Relaxed structures from a DFT study of these cases:
- a Si dangling bond (backed by two Si and one O) with added F near the interface of HfSiO4 on Si(001)
- a Si dangling bond (backed by two Si and one O) near the interface of HfSiO4 on Si(001)

They can include metastable forms and reference structures, such as a clean host or a free molecule. Learned potentials proposed many of the starting structures, and made any amorphous part.

A periodic cell (FH3Hf19O88Si123), relaxed in r2SCAN:
234
Lattice="10.8885 0 0 0 10.8885 0 -1.2979 0.0441 32.6726" pbc="T T T"
O 1.196 3.948 0.049
O 3.585 6.823 0.048
O 9.243 1.439 0.124
Si 0.247 5.238 0.442
Si 4.822 5.785 0.424
Si 5.633 10.261 0.451
Si 8.101 2.51 0.617
Si 7.431 8.662 0.618
Si 10.351 0.361 0.672
Si 2.271 2.895 0.732
Si 2.551 7.935 0.718
Si 9.32 4.197 1.714
Si 6.479 1.256 1.758
Si 6.443 6.888 1.784
Si 3.839 9.543 1.844
Si 3.837 4.162 1.886
Si 9.19 9.584 1.867
Si 1.034 1.428 2.034
Si 1.099 6.738 2.049
Si 5.182 2.7 3.137
Si 7.878 5.502 3.074
Si 2.458 0.01 3.216
Si 10.552 8.186 3.208
Si 7.852 0.039 3.267
Si 10.569 2.862 3.276
Si 5.116 8.164 3.272
Si 2.498 5.439 3.372
Si 6.55 4.103 4.484
Si 3.795 1.401 4.562
Si 9.212 1.443 4.589
Si 9.179 6.834 4.55
Si 1.068 9.54 4.554
Si 6.49 9.55 4.608
Si 1.067 4.118 4.673
Si 3.809 6.843 4.684
Si 5.132 0.042 5.946
Si 10.599 0.048 5.9
Si 7.861 2.786 5.94
Si 5.202 5.444 5.928
Si 10.56 5.507 5.947
Si 2.429 2.725 5.968
Si 2.407 8.213 5.971
Si 7.85 8.184 5.952
Si 1.055 1.372 7.319
Si 6.498 1.414 7.289
Si 3.805 4.113 7.285
Si 9.22 4.134 7.319
Si 6.511 6.817 7.331
Si 1.033 6.859 7.308
Si 3.769 9.579 7.326
Si 9.234 9.573 7.266
Si 7.864 0.036 8.624
Si 2.421 5.485 8.621
Si 2.408 0.033 8.7
Si -0.307 2.755 8.664
Si 5.15 2.767 8.659
Si 7.869 5.476 8.705
Si -0.314 8.227 8.657
Si 5.129 8.195 8.67
Si 3.792 1.421 10.015
Si 9.193 1.392 10.011
Si 1.08 4.13 9.997
Si 3.745 6.836 10.024
Si 9.226 6.874 10.029
Si 6.515 9.569 10.007
Si 6.488 4.113 10.057
Si 1.039 9.552 10.052
Si -0.282 5.501 11.341
Si -0.344 0.035 11.372
Si 5.155 0.055 11.353
Si 7.83 2.72 11.409
Si 2.461 2.804 11.37
Si 5.112 5.493 11.392
Si 2.393 8.182 11.416
Si 7.852 8.212 11.4
Si 1.067 1.421 12.632
Si 9.223 4.144 12.654
Si 3.81 9.577 12.694
Si 6.45 1.372 12.817
Si 3.797 4.145 12.811
Si 1.033 6.809 12.795
Si 6.461 6.856 12.75
Si 9.191 9.582 12.777
Si -0.255 2.809 13.949
Si 2.426 0.072 13.97
Si 7.822 5.43 14.029
Si -0.376 8.168 14.117
Si 5.139 8.27 14.133
Si 5.13 2.771 14.215
Si 2.432 5.493 14.19
Si 7.795 10.882 14.187
Si 9.226 1.503 15.261
Si 1.114 9.553 15.302
Si 9.043 6.844 15.43
Si 3.66 1.404 15.479
Si 1.032 4.091 15.46
Si 3.81 6.899 15.529
Si 6.562 4.114 15.562
Si 6.491 9.511 15.689
Si -0.17 0.207 16.436
Si -0.526 5.374 16.624
Si 5.573 5.907 16.703
Si 8.308 3.023 16.803
Si 2.664 8.559 16.768
Si 4.858 10.801 16.813
Si 1.994 2.431 16.858
Si 7.284 7.56 16.908
O 0.852 1.256 17.177
O 9.341 4.234 17.257
O 3.773 9.669 17.444
F 9.899 10.277 17.557
O 0.211 6.308 17.704
O 5.315 0.778 18.137
O 8.154 2.133 18.146
H 5.188 5.525 18.084
O 1.968 8.29 18.223
O 2.349 2.834 18.387
O 7.567 7.516 18.533
Hf 0.568 7.25 19.417
Si 4.807 0.968 19.656
O -0.043 0.578 19.817
O 3.2 0.577 19.767
O 9.808 8.636 19.781
Hf 9.083 1.916 19.876
Hf 3.004 9.326 19.865
O 8.479 0.041 20.123
Hf 1.566 2.057 20.071
O 9.805 5.956 20.087
O 4.103 7.711 20.051
O 5.12 2.438 20.232
O -0.089 3.321 20.16
O 1.953 6.083 20.165
O 4.398 5.037 20.272
Hf 8.216 7.314 20.383
Si 9.905 10.166 20.39
O 8.368 3.708 20.508
O 1.337 8.814 20.529
O 5.49 10.628 20.501
Si 3.472 6.328 20.671
Si 9.756 4.466 20.792
Si 4.286 3.613 21.019
O 2.753 3.171 21.156
O 7.49 8.966 21.401
O 7.069 6.203 21.682
Si 6.47 10.229 21.735
O 1.461 0.948 21.968
O -0.704 9.993 21.991
O 9.484 1.764 22.099
O 3.252 9.737 22.087
O 3.519 6.548 22.264
O 7.065 0.686 22.392
O -0.882 4.781 22.365
O 9.279 7.396 22.43
O 4.948 3.848 22.522
Si 2.735 0.253 22.759
O 5.697 9.322 22.873
O 3.912 1.308 22.952
Si 8.148 1.725 23.062
Hf -0.124 0.355 23.281
O 7.454 3.145 23.347
Hf 6.566 5.004 23.317
Si 9.654 6.07 23.295
Hf 7.346 7.934 23.306
Hf 4.018 8.122 23.327
O 5.679 6.911 23.865
O 2.03 7.952 24.038
O 8.222 5.934 24.108
O 1.917 10.842 24.14
Hf 4.574 2.677 24.222
O 8.929 0.952 24.292
O -0.01 6.186 24.315
O 7.831 9.129 24.72
O 5.79 1.334 24.95
Si 1.332 6.79 24.947
O -0.204 9.979 24.944
O 5.64 4.361 25.166
O 2.444 5.631 25.208
O 3.935 9.106 25.196
O 3.008 3.079 25.355
Hf 1.761 9.413 25.76
Hf 8.91 10.323 25.793
Si 2.533 4.367 26.22
O 1.023 7.649 26.281
Si 5.956 1.095 26.522
Si 4.544 9.251 26.694
O 7.475 0.672 26.909
O -1.029 1.175 26.938
O 1.075 4.273 26.947
O 5.067 10.739 26.971
O 5.683 8.171 27.084
Hf 5.725 4.408 27.215
O 1.207 10.605 27.244
O 5.629 2.477 27.261
O 3.602 4.605 27.445
O 9.011 9.174 27.403
O 3.197 9.119 27.567
O 7.642 4.702 27.734
Si 0.225 0.777 27.824
O 1.161 2.011 28.387
O 5.202 6.146 28.649
Si 5.822 7.65 28.64
Hf 8.419 1.095 28.674
Hf 0.615 4.087 28.794
O 9.584 3.198 28.889
Si 8.495 8.888 28.899
Si 8.663 4.593 28.986
O 7.411 7.671 29.001
O 3.576 0.837 29.05
O -0.906 5.603 29.058
O -0.58 0.317 29.189
O 5.268 3.803 29.518
O 7.854 10.262 29.457
Si 2.346 1.688 29.564
O 1.637 5.71 29.643
O 4.936 8.569 29.61
Hf 3.694 5.046 29.696
Hf 3.367 9.774 29.68
O 7.179 2.069 29.773
O -1.062 8.513 29.815
O 2.435 3.3 29.889
O 1.633 8.763 29.941
O 7.736 4.545 30.326
Si 6.557 3.396 30.418
Hf 0.199 7.022 30.399
O 1.608 0.655 30.587
Hf 0.209 10.103 30.739
O 3.988 5.391 31.584
O 3.865 10.276 31.571
O -0.946 6.112 31.712
O 6.107 3.191 31.947
H 6.552 8.305 31.919
O -1.032 10.812 32.032
O 0.396 8.438 32.06
H 1.671 2.23 32.312

A periodic cell (FH3Hf19O88Si123), relaxed in r2SCAN:
234
Lattice="10.8885 0 0 0 10.8885 0 -1.2979 0.0441 32.6726" pbc="T T T"
O 1.152 3.924 0.048
O 3.537 6.808 0.024
O 9.207 1.421 0.127
Si 0.223 5.231 0.43
Si 4.781 5.776 0.415
Si 5.61 10.265 0.49
Si 8.078 2.504 0.62
Si 7.393 8.649 0.631
Si 10.321 0.347 0.671
Si 2.23 2.871 0.723
Si 2.517 7.925 0.718
Si 9.291 4.191 1.711
Si 6.453 1.256 1.768
Si 6.396 6.873 1.785
Si 3.797 4.144 1.871
Si 3.804 9.527 1.853
Si 9.158 9.569 1.865
Si 0.996 1.411 2.036
Si 1.066 6.724 2.045
Si 5.138 2.688 3.134
Si 7.833 5.481 3.067
Si 10.511 8.165 3.203
Si 2.412 10.875 3.217
Si 7.819 0.024 3.266
Si 10.528 2.847 3.272
Si 5.072 8.143 3.277
Si 2.457 5.416 3.363
Si 6.503 4.086 4.481
Si 9.131 6.814 4.539
Si 3.749 1.383 4.553
Si 9.171 1.427 4.587
Si 1.02 9.518 4.553
Si 6.448 9.534 4.6
Si 1.024 4.1 4.665
Si 3.76 6.82 4.682
Si 5.082 0.02 5.935
Si 10.548 0.025 5.896
Si 7.81 2.763 5.935
Si 5.152 5.42 5.923
Si 10.509 5.484 5.933
Si 7.8 8.161 5.939
Si 2.38 2.702 5.957
Si 2.353 8.187 5.969
Si 1.005 1.351 7.306
Si 6.444 1.389 7.28
Si 3.75 4.087 7.276
Si 9.168 4.114 7.307
Si 0.973 6.831 7.3
Si 6.459 6.797 7.319
Si 9.177 9.548 7.255
Si 3.716 9.558 7.314
Si 5.089 2.738 8.647
Si 10.527 2.73 8.646
Si 2.36 5.454 8.609
Si 10.507 8.195 8.645
Si 7.802 10.893 8.613
Si 7.812 5.452 8.69
Si 5.072 8.17 8.655
Si 2.351 10.899 8.687
Si 3.729 1.396 10.008
Si 9.136 1.366 9.983
Si 1.02 4.098 9.988
Si 6.426 4.09 10.034
Si 3.683 6.811 10.001
Si 9.155 6.847 10.025
Si 0.974 9.523 10.023
Si 6.448 9.541 10.001
Si 5.081 0.022 11.346
Si -0.347 5.469 11.324
Si -0.409 10.891 11.338
Si 7.766 2.689 11.371
Si 2.397 2.773 11.369
Si 5.042 5.463 11.366
Si 2.327 8.156 11.384
Si 7.769 8.178 11.402
Si 1.005 1.363 12.61
Si 9.155 4.101 12.623
Si 3.722 9.544 12.684
Si 9.119 9.565 12.748
Si 6.389 1.351 12.781
Si 3.739 4.128 12.8
Si 0.975 6.785 12.761
Si 6.36 6.819 12.752
Si -0.333 2.741 13.903
Si 2.346 0.024 13.983
Si 7.734 5.373 13.992
Si -0.432 8.153 14.065
Si 5.011 8.228 14.143
Si 5.08 2.744 14.185
Si 2.371 5.489 14.172
Si 7.718 10.862 14.155
Si 9.15 1.464 15.244
Si 8.969 6.83 15.327
Si 1.006 9.517 15.324
Si 3.616 1.379 15.441
Si 0.984 4.029 15.365
Si 6.499 4.067 15.56
Si 3.669 6.895 15.605
Si 6.383 9.505 15.636
Si -0.597 5.319 16.442
Si -0.253 0.189 16.454
Si 5.503 5.887 16.659
Si 1.973 2.421 16.807
Si 8.281 2.99 16.795
Si 7.204 7.559 16.77
Si 4.762 10.774 16.814
Si 2.509 8.591 16.886
O 0.852 1.24 17.013
O 9.267 4.266 17.166
O 0.213 6.23 17.523
O 3.663 9.671 17.461
F 9.881 10.317 17.65
O 5.258 0.76 18.111
O 8.285 2.122 18.137
H 5.215 5.54 18.072
O 2.355 2.832 18.327
O 7.525 7.581 18.402
O 1.748 8.444 18.383
Hf 0.532 6.96 19.256
O 0.151 0.975 19.661
Si 4.815 0.957 19.655
O 3.221 0.522 19.827
Hf 9.255 1.781 19.862
O 2.074 5.974 19.868
O 9.684 5.892 20.022
O 3.997 7.806 19.991
O 9.858 8.37 20.047
O 8.119 0.215 20.071
Hf 1.606 2.226 20.095
Hf 2.832 9.354 20.084
O 5.131 2.459 20.166
O 0.064 3.544 20.249
Hf 8.104 7.311 20.22
O 4.564 5.12 20.255
O 8.424 3.575 20.541
O 5.564 10.686 20.525
Si 3.503 6.327 20.565
Si 9.728 4.438 20.82
O 1.216 8.37 20.924
Si 4.414 3.677 21
Si 7.074 10.584 21.139
O 2.89 3.313 21.251
O 7.496 8.984 21.366
Si -0.29 8.613 21.492
O 7.189 6.357 21.738
O 1.497 1.062 22.052
O 9.59 1.722 22.126
O 3.378 6.541 22.146
O 3.068 9.745 22.097
O -0.556 9.98 22.209
O 9.965 4.833 22.384
O 7.173 0.653 22.455
O 5.16 3.883 22.482
O 9.926 7.461 22.454
Si 2.749 0.302 22.808
O 3.989 1.279 22.964
O 5.415 9.085 22.951
Si 8.242 1.731 23.077
Hf 7.02 8.062 23.222
Hf -0.04 0.485 23.397
O 7.622 3.18 23.388
Hf 6.725 4.998 23.419
Si 9.794 6.093 23.368
Hf 3.932 7.926 23.449
O 5.594 6.729 23.9
O 8.318 6.148 24.043
Hf 4.636 2.712 24.136
O 1.847 7.957 24.052
O 1.964 10.911 24.223
O 9.001 1.003 24.351
O 0.039 5.996 24.487
O 7.857 9.138 24.599
O 5.9 1.458 24.911
O -0.175 10.028 25.014
Si 1.322 6.782 25.053
O 5.774 4.344 25.188
O 3.082 3.159 25.277
O 2.562 5.737 25.266
O 3.81 8.951 25.291
Hf 1.712 9.421 25.82
Hf 8.875 10.279 25.77
Si 2.61 4.4 26.204
O 1.018 7.642 26.382
Si 5.966 1.109 26.466
Si 4.499 9.28 26.724
O 4.933 10.821 26.762
O 7.428 0.552 26.901
O 1.142 4.291 26.908
O -1.07 1.158 26.961
O 5.704 8.291 27.147
Hf 5.781 4.394 27.242
O 5.728 2.459 27.296
O 1.157 10.565 27.339
O 3.662 4.571 27.446
O 8.996 9.123 27.378
O 3.202 9.166 27.662
O 7.681 4.737 27.752
Si 0.184 0.779 27.858
O 1.161 2.009 28.363
O 5.186 6.183 28.632
Hf 8.376 1.068 28.661
Si 5.815 7.686 28.678
Hf 0.646 4.098 28.756
O 9.62 3.22 28.87
Si 8.498 8.86 28.885
Si 8.705 4.608 29
O 7.408 7.653 29.027
O 3.607 0.839 29.055
O -0.867 5.623 29.053
O -0.626 0.356 29.23
O 7.841 10.233 29.435
Si 2.357 1.68 29.534
O 5.321 3.836 29.511
O 1.667 5.711 29.622
Hf 3.713 5.05 29.69
O 4.934 8.578 29.678
Hf 3.353 9.785 29.733
O 7.206 2.07 29.806
O -1.051 8.511 29.799
O 2.45 3.294 29.859
O 1.629 8.741 29.987
O 7.781 4.544 30.343
Si 6.591 3.408 30.431
Hf 0.226 7.022 30.401
O 1.616 0.624 30.538
Hf 0.186 10.096 30.741
O 3.973 5.386 31.582
O 3.848 10.308 31.611
O -0.934 6.105 31.702
O 6.104 3.206 31.948
H 6.503 8.297 31.928
O -1.048 10.813 32.034
O 0.353 8.446 32.076
H 1.617 2.203 32.295

A periodic cell (FH4Hf19O88Si123, charge -1), relaxed in r2SCAN:
235
Lattice="10.8885 0 0 0 10.8885 0 -1.2979 0.0441 32.6726" pbc="T T T"
O 1.208 3.95 0.044
O 3.585 6.812 0.038
O 9.257 1.441 0.109
Si 4.826 5.779 0.427
Si 5.639 10.255 0.438
Si 0.252 5.232 0.45
Si 8.112 2.504 0.615
Si 7.44 8.657 0.618
Si 10.353 0.357 0.676
Si 2.279 2.893 0.731
Si 2.558 7.928 0.713
Si 9.325 4.19 1.716
Si 6.498 1.244 1.753
Si 6.452 6.882 1.785
Si 3.849 9.534 1.833
Si 3.846 4.154 1.884
Si 9.195 9.58 1.877
Si 1.044 1.421 2.029
Si 1.104 6.745 2.047
Si 5.205 2.693 3.124
Si 7.892 5.497 3.08
Si 10.567 8.19 3.224
Si 2.465 10.881 3.209
Si 7.868 0.039 3.281
Si 10.571 2.849 3.272
Si 5.128 8.163 3.273
Si 2.509 5.444 3.361
Si 3.82 1.383 4.53
Si 6.562 4.097 4.484
Si 9.249 1.419 4.614
Si 1.077 4.114 4.645
Si 9.197 6.826 4.562
Si 6.506 9.543 4.619
Si 1.072 9.554 4.58
Si 3.828 6.831 4.683
Si 2.46 2.72 5.894
Si 7.871 2.769 5.932
Si 5.228 5.442 5.937
Si 5.139 0.03 5.955
Si -0.209 0.1 5.973
Si 10.577 5.485 5.958
Si 2.419 8.195 5.965
Si 7.878 8.186 5.967
Si 6.521 1.396 7.296
Si 3.824 4.098 7.269
Si 9.202 4.126 7.324
Si 1.051 6.846 7.316
Si 6.538 6.815 7.34
Si 3.794 9.532 7.332
Si 9.275 9.582 7.262
Si 1.178 1.467 7.438
F 2.293 2.615 8.58
Si 2.433 5.474 8.634
Si 7.876 10.895 8.632
Si 5.174 2.743 8.662
Si 10.518 2.757 8.697
Si 7.878 5.47 8.722
Si -0.308 8.204 8.66
Si 5.157 8.171 8.69
Si 2.445 10.83 8.73
Si 3.827 1.377 10.039
Si 9.176 1.368 10.035
Si 1.075 4.12 10.025
Si 3.759 6.818 10.038
Si 9.248 6.853 10.05
Si 6.538 9.548 10.034
Si 6.505 4.088 10.062
Si 1.054 9.497 10.067
Si 5.198 0.04 11.399
Si 7.834 2.703 11.436
Si 2.488 2.782 11.392
Si -0.254 5.507 11.386
Si 5.128 5.465 11.404
Si 2.416 8.158 11.447
Si 7.883 8.193 11.42
Si -0.321 10.899 11.369
Si 1.1 1.381 12.634
Si 9.242 4.124 12.666
Si 3.832 9.558 12.722
Si 3.819 4.117 12.838
Si 1.061 6.812 12.849
Si 6.486 6.828 12.76
Si 9.231 9.564 12.803
Si 6.488 1.353 12.871
Si -0.237 2.757 13.93
Si 2.435 0.04 14.006
Si 7.844 5.401 14.047
Si 5.163 8.242 14.144
Si 2.463 5.475 14.216
Si -0.325 8.189 14.184
Si 7.857 10.868 14.228
Si 5.146 2.746 14.253
Si 9.325 1.455 15.313
Si 1.047 4.035 15.425
Si 9.081 6.826 15.438
Si 1.15 9.579 15.424
Si 3.657 1.378 15.514
Si 6.595 4.077 15.585
Si 3.855 6.869 15.558
Si 6.518 9.494 15.69
Si -0.12 0.212 16.637
Si -0.508 5.301 16.587
Si 5.62 5.877 16.728
Si 8.351 2.974 16.8
Si 2.737 8.523 16.826
Si 4.892 10.789 16.829
Si 2.015 2.455 16.898
Si 7.315 7.545 16.892
O 9.354 4.207 17.268
O 0.9 1.291 17.432
O 3.846 9.638 17.551
H 9.983 10.347 17.645
O 0.315 6.179 17.683
O 5.352 0.821 18.117
O 8.191 2.05 18.11
H 5.252 5.529 18.123
O 2.079 8.196 18.297
O 2.391 3 18.379
O 7.62 7.54 18.513
Hf 0.573 7.166 19.314
O 3.142 0.641 19.625
Si 4.774 0.998 19.609
O -0.328 0.453 19.846
O 9.905 8.562 19.78
Hf 3.188 9.41 19.871
Hf 8.826 1.726 19.956
Hf 1.502 2.089 19.955
O 9.8 5.885 20.015
O -0.129 3.259 20.145
O 4.142 7.728 20.119
O 5.08 2.443 20.239
O 7.502 0.385 20.305
O 4.313 5.041 20.261
O 1.926 6.25 20.341
O 1.264 9.226 20.338
Hf 8.232 7.289 20.366
O 8.31 3.639 20.46
Si -0.238 9.844 20.511
O 5.193 10.534 20.473
Si 9.704 4.387 20.724
Si 3.497 6.362 20.751
Si 4.22 3.61 21.011
O 2.682 3.156 21.09
O 7.591 8.987 21.278
Si 6.613 10.361 21.442
O 7.032 6.224 21.661
O 1.374 0.946 21.887
O 9.326 1.662 22.11
O 3.161 9.758 22.053
O -0.634 9.901 22.075
O 9.952 4.728 22.301
O 3.603 6.554 22.334
O 9.282 7.358 22.359
O 4.885 3.875 22.503
O 5.728 9.244 22.608
Si 2.657 0.293 22.71
O 6.906 0.568 22.655
O 3.826 1.35 22.92
Si 8.011 1.669 23.123
Si 9.647 6.03 23.228
Hf 7.334 8.003 23.199
Hf -0.189 0.397 23.313
Hf 6.535 5.04 23.326
Hf 4.116 8.194 23.314
O 7.324 3.109 23.37
O 5.725 6.965 23.901
O 2.067 7.993 24.019
O 8.236 5.889 24.06
O 1.846 10.899 24.102
Hf 4.567 2.676 24.201
O 0.03 6.181 24.192
O 8.896 0.997 24.354
O 7.832 9.14 24.665
Si 1.333 6.818 24.882
O 5.674 1.295 25.012
O -0.24 10.021 24.953
O 5.611 4.38 25.167
O 2.433 5.663 25.206
O 3.974 9.207 25.154
O 3 3.111 25.324
Hf 1.746 9.431 25.723
Hf 8.86 10.322 25.795
Si 2.521 4.388 26.203
O 0.958 7.678 26.202
Si 5.908 1.091 26.576
Si 4.529 9.259 26.681
O 7.447 0.685 26.917
O -1.053 1.178 26.945
O 1.062 4.277 26.929
O 5.655 8.153 27.05
O 5.069 10.717 27.078
Hf 5.705 4.417 27.214
O 1.211 10.639 27.206
O 5.607 2.488 27.293
O 3.583 4.612 27.437
O 8.984 9.171 27.4
O 3.157 9.095 27.507
O 7.628 4.706 27.725
Si 0.213 0.779 27.814
O 1.135 2.019 28.391
O 5.191 6.143 28.636
Si 5.805 7.648 28.611
Hf 8.413 1.096 28.677
Hf 0.6 4.097 28.779
O 9.57 3.201 28.883
Si 8.48 8.888 28.901
O 3.544 0.852 29.043
Si 8.648 4.595 28.978
O -0.922 5.606 29.046
O 7.39 7.675 28.986
O -0.582 0.298 29.176
O 5.252 3.809 29.526
O 7.845 10.264 29.461
Si 2.318 1.699 29.569
O 1.622 5.718 29.631
O 4.914 8.571 29.569
Hf 3.68 5.05 29.698
Hf 3.358 9.787 29.667
O 7.168 2.076 29.763
O -1.078 8.507 29.813
O 2.414 3.312 29.885
O 1.63 8.78 29.917
O 7.722 4.551 30.318
Si 6.546 3.4 30.418
Hf 0.185 7.019 30.404
O 1.589 0.669 30.597
Hf 0.204 10.102 30.74
O 3.867 10.27 31.55
O 3.986 5.394 31.577
O -0.951 6.103 31.709
O 6.107 3.187 31.946
H 6.566 8.299 31.92
O 0.406 8.429 32.045
O -1.042 10.796 32.028
H 1.681 2.236 32.307

A periodic cell (FH4Hf19O88Si123, charge -1), relaxed in r2SCAN:
235
Lattice="10.8885 0 0 0 10.8885 0 -1.2979 0.0441 32.6726" pbc="T T T"
O 1.185 3.938 0.037
O 3.598 6.85 0.028
O 9.287 1.461 0.114
Si 4.822 5.798 0.422
Si 5.635 10.241 0.444
Si 0.248 5.231 0.455
Si 8.124 2.506 0.616
Si 7.444 8.657 0.619
Si 10.372 0.372 0.695
Si 2.266 2.894 0.732
Si 2.564 7.947 0.728
Si 6.497 1.239 1.72
Si 9.323 4.2 1.722
Si 6.459 6.879 1.781
Si 3.837 4.17 1.86
Si 3.837 9.564 1.861
Si 9.199 9.587 1.878
Si 1.071 1.412 2.061
Si 1.115 6.735 2.057
Si 5.209 2.705 3.049
Si 7.9 5.509 3.085
Si 10.579 8.198 3.224
Si 7.846 0.032 3.275
Si 2.543 0.075 3.296
Si 10.574 2.849 3.268
Si 5.118 8.151 3.259
Si 2.508 5.425 3.385
Si 6.566 4.098 4.462
Si 9.226 1.43 4.596
Si 9.203 6.838 4.557
Si 6.504 9.505 4.611
Si 1.11 9.56 4.552
Si 3.931 1.513 4.689
Si 1.045 4.114 4.677
Si 3.819 6.84 4.693
F 5.021 2.629 5.741
Si 10.605 0.025 5.91
Si 7.877 2.766 5.947
Si 5.207 5.442 5.939
Si 2.354 2.723 6
Si 10.561 5.502 5.96
Si 2.406 8.197 5.981
Si 7.869 8.163 5.965
Si 5.153 10.832 5.975
Si 6.521 1.362 7.306
Si 3.782 4.107 7.303
Si 9.232 4.111 7.329
Si 1.045 6.838 7.325
Si 6.518 6.805 7.345
Si 9.244 9.554 7.283
Si 1.031 1.353 7.353
Si 3.778 9.528 7.356
Si 2.426 0.02 8.712
Si 7.89 0.016 8.658
Si -0.307 2.743 8.705
Si 5.159 2.745 8.663
Si 2.434 5.481 8.659
Si 7.877 5.453 8.716
Si -0.3 8.206 8.667
Si 5.146 8.168 8.711
Si 3.82 1.403 10.036
Si 1.095 4.119 10.03
Si 9.242 6.848 10.045
Si 6.541 9.547 10.042
Si 9.208 1.369 10.05
Si 6.494 4.084 10.068
Si 3.761 6.817 10.066
Si 1.058 9.53 10.06
Si 5.178 0.036 11.388
Si 7.836 2.702 11.43
Si 2.485 2.78 11.388
Si -0.266 5.489 11.379
Si 5.134 5.466 11.417
Si 2.414 8.174 11.444
Si 7.88 8.185 11.429
Si -0.317 10.895 11.39
Si 1.101 1.379 12.642
Si 9.236 4.116 12.672
Si 3.825 9.562 12.73
Si 3.822 4.117 12.836
Si 1.06 6.808 12.832
Si 6.488 6.827 12.774
Si 9.227 9.556 12.808
Si 6.478 1.354 12.856
Si -0.236 2.756 13.935
Si 2.438 0.045 14.018
Si 7.846 5.4 14.056
Si 5.163 8.246 14.148
Si 2.461 5.475 14.209
Si -0.327 8.176 14.179
Si 7.845 10.864 14.219
Si 5.145 2.744 14.253
Si 9.315 1.45 15.305
Si 1.049 4.036 15.426
Si 9.082 6.822 15.446
Si 1.148 9.569 15.417
Si 3.661 1.38 15.522
Si 6.596 4.074 15.589
Si 3.852 6.87 15.556
Si 6.516 9.495 15.695
Si -0.13 0.202 16.624
Si -0.505 5.299 16.592
Si 5.618 5.877 16.726
Si 8.352 2.968 16.802
Si 2.735 8.524 16.829
Si 4.893 10.789 16.834
Si 2.01 2.45 16.898
Si 7.315 7.545 16.897
O 9.358 4.2 17.267
O 0.894 1.282 17.404
O 3.845 9.638 17.549
H 9.978 10.342 17.639
O 0.319 6.174 17.688
O 5.355 0.818 18.122
O 8.197 2.043 18.111
H 5.244 5.529 18.119
O 2.075 8.199 18.297
O 2.378 2.99 18.382
O 7.62 7.537 18.516
Hf 0.575 7.164 19.319
O 3.144 0.641 19.629
Si 4.776 0.997 19.615
O -0.32 0.451 19.847
O 9.908 8.561 19.781
Hf 3.189 9.41 19.883
Hf 8.831 1.722 19.96
Hf 1.506 2.091 19.974
O 9.802 5.883 20.018
O 4.145 7.728 20.113
O 5.083 2.444 20.242
O -0.125 3.259 20.152
O 7.505 0.383 20.307
O 4.321 5.041 20.263
O 1.933 6.248 20.341
O 1.266 9.219 20.347
Hf 8.233 7.288 20.373
O 8.312 3.636 20.458
Si -0.235 9.842 20.515
O 5.196 10.534 20.479
Si 9.704 4.386 20.728
Si 3.504 6.363 20.751
Si 4.228 3.612 21.018
O 2.689 3.161 21.098
O 7.595 8.987 21.282
Si 6.616 10.361 21.448
O 7.036 6.223 21.664
O 1.38 0.945 21.893
O 9.331 1.66 22.111
O 3.165 9.758 22.057
O -0.632 9.9 22.077
O 9.95 4.727 22.304
O 3.611 6.557 22.333
O 9.287 7.358 22.359
O 4.893 3.875 22.509
O 5.733 9.245 22.613
Si 2.662 0.293 22.719
O 6.911 0.57 22.658
O 3.831 1.351 22.924
Si 8.018 1.669 23.127
Si 9.652 6.031 23.231
Hf 7.34 8.003 23.206
Hf -0.185 0.392 23.322
Hf 6.541 5.038 23.337
Hf 4.122 8.193 23.323
O 7.337 3.112 23.372
O 5.73 6.966 23.906
O 2.075 7.992 24.023
O 8.241 5.895 24.064
O 1.85 10.898 24.109
Hf 4.568 2.677 24.21
O 0.037 6.181 24.189
O 8.903 0.996 24.357
O 7.838 9.142 24.668
Si 1.339 6.816 24.884
O 5.68 1.298 25.015
O -0.237 10.018 24.958
O 5.615 4.38 25.169
O 2.437 5.66 25.207
O 3.98 9.21 25.156
O 2.999 3.108 25.329
Hf 1.752 9.427 25.734
Hf 8.865 10.321 25.806
Si 2.522 4.388 26.208
O 0.961 7.675 26.204
Si 5.912 1.093 26.58
Si 4.533 9.261 26.685
O 7.45 0.684 26.922
O -1.049 1.174 26.95
O 1.065 4.279 26.934
O 5.662 8.159 27.052
O 5.067 10.722 27.079
Hf 5.71 4.421 27.223
O 1.21 10.635 27.213
O 5.612 2.49 27.295
O 3.587 4.613 27.437
O 8.988 9.169 27.407
O 3.158 9.093 27.504
O 7.633 4.711 27.726
Si 0.215 0.778 27.823
O 1.139 2.019 28.393
O 5.193 6.147 28.634
Si 5.809 7.652 28.614
Hf 8.416 1.099 28.683
Hf 0.603 4.1 28.786
O 9.573 3.204 28.884
Si 8.485 8.889 28.91
O 3.55 0.851 29.048
Si 8.654 4.6 28.98
O 7.392 7.677 28.991
O -0.916 5.609 29.051
O -0.581 0.302 29.185
O 5.258 3.816 29.524
O 7.847 10.266 29.464
Si 2.324 1.699 29.572
O 1.626 5.719 29.635
O 4.914 8.575 29.567
Hf 3.68 5.053 29.701
Hf 3.356 9.787 29.677
O 7.17 2.08 29.764
O -1.076 8.509 29.824
O 2.419 3.312 29.887
O 1.628 8.776 29.925
O 7.727 4.556 30.318
Si 6.55 3.405 30.42
Hf 0.194 7.026 30.418
O 1.595 0.666 30.596
Hf 0.205 10.106 30.753
O 3.985 5.405 31.573
O 3.856 10.253 31.556
O -0.946 6.109 31.717
O 6.116 3.192 31.948
H 6.572 8.297 31.921
O -1.028 10.81 32.042
O 0.401 8.439 32.061
H 1.669 2.236 32.31
